Formula, Symmetry, System, Theory, Remark, Result
Fe2Co4PbSi, R-3m, +0.5% biaxial strain in the (0001) plane, PET-OMat-S (machine-learned potential), -, strain-induced change in total energy 0.506 meV atom⁻¹; mean biaxial stress (tension positive) 1.280 GPa
cubic K₃SbS₄, I4̄3m, -, PET-MAD-S 1.6 (machine-learned potential), -, ΔHf -1.1 eV/atom
cubic Ni₂MgGe, Fm3̄m, on the lattice of Ni2MgSn, PBEsol, doubtful, single-crystal elastic constant C44 -45.71 GPa
elpasolite Cs₂AgInCl₆, -, -, PBEsol, -, lowest q = 0 optical phonon frequency ν_opt (minus sign if imaginary) 36.32 cm⁻¹; Δn (ne − no) 0.000
rhombohedral LiTaS₃, R3c, -, PBEsol, -, ΔHf -1.0 eV/atom
tetragonal La₂RuCuSb₄, P4̄m2, -1% biaxial strain in the (100) plane, PBE, -, volume per atom 25 A^3/atom
cubic Na₂Te, Fm3̄m, "+2.4% uniaxial strain along [111], other dimensions held", HSE06@PBE, -, computed minimum direct band gap 2.624 eV
monoclinic Tl₂Ga₂SbBi₃, Pm, -, MACE-MPA-0 (machine-learned potential), -, Hill shear modulus 5.10 GPa; Hill Young's modulus EH 14.42 GPa; Poisson's ratio (Hill) 0.414; longitudinal wave speed cL in a polycrystal 1.983 km/s; transverse elastic wave velocity in the polycrystal 0.760 km/s; Debye temperature from elastic constants 82.14 K
tetragonal ordered MgS₀.₅Te₀.₅, P4/mmm, -, r²SCAN, -, volume per atom 22 A^3/atom
monoclinic Sn₂Ge₂Se₃Te₃, Cm, on the lattice of Pb2Ge2Se3Te3, PBE, -, DOS near EF (about ±0.2 eV) 0.476 states/eV per atom
orthorhombic Fe₄CoPt₂Ni, Amm2, -, EAM (force field), -, volume per atom 12 A^3/atom
InBP2, R3m, -1% biaxial strain in the (0001) plane, PBE, -, DOS near EF (about ±0.2 eV) 0.082 states/eV per atom
MgSiPAs, R3m, -, PBE+SOC, -, DOS near EF (about ±0.2 eV) 0.366 states/eV per atom; mean Fermi speed 3.441 10⁵ m/s
tetragonal GdFe₄Al₈, I4/mmm, -2.4% biaxial strain in the (001) plane, MACE-MPA-0 (machine-learned potential), -, volume per atom 14 A^3/atom
monoclinic Ta₅WC₆, C2/m, -, r²SCAN, -, volume per atom 11 A^3/atom
TiSn2PtSe8, C2/m, -, PBEsol, -, volume per atom 24 A^3/atom
orthorhombic HfNbTiO₆, Imm2, -, MACE-MPA-0 (machine-learned potential), -, volume per atom 10 A^3/atom
tetragonal KBa₄Bi₃O, I4/mcm, -, PBE, -, computed minimum direct band gap 0.849 eV
orthorhombic MnGe₃S₂Se₂, Imm2, -3% biaxial strain in the (001) plane, PBE, -, a 5.326 angstrom; b-axis length 5.359 angstrom; lattice constant c 11.09 angstrom; mass density 5.191 g cm⁻³; average nearest-neighbor distance ⟨dNN⟩ 2.593 angstrom; minimum distance from Mn to its nearest neighbors 2.494 angstrom
Al3P2As, P3m1, -2.4% biaxial strain in the (0001) plane, HSE06@PBE, -, computed band gap Eg 1.7 eV
Sr2HfFeO6, Fm-3m, -0.8% biaxial strain in the (001) plane, PBEsol, -, volume per atom 12 A^3/atom
rhombohedral ScSbSe₂Te, R3m, -, PBE+D3(BJ), -, mass density 5.649 g cm⁻³; average nearest-neighbor distance ⟨dNN⟩ 2.760 angstrom; a 4.010 angstrom; lattice constant c 28.64 angstrom; Sc-site bond length averaged over the 6 nearest neighbours 2.816 angstrom
cubic MgZnSc₄O₈, F4̄3m, "+2.4% uniaxial strain along [001], other dimensions held", rev-vdW-DF2, -, directionally averaged hole effective mass (harmonic mean) 1.069 mₑ
hexagonal Co₃Ag, P6̄m2, on the lattice of Co3Pd, PBEsol, -, average nearest-neighbor distance ⟨dNN⟩ 2.416 angstrom; Ag-site bond length averaged over the 12 nearest neighbours 2.618 angstrom